First-principles data

* an O vacancy with added N near the interface of amorphous HfO2 on amorphous In2O3, 6.5 Å into the amorphous In2O3 from interface 1: HISS (remark: one site in one model; shallow levels aren't counted; includes a wider rearrangement of the stack) charge state stable throughout the band gap of amorphous In₂O₃ 4 e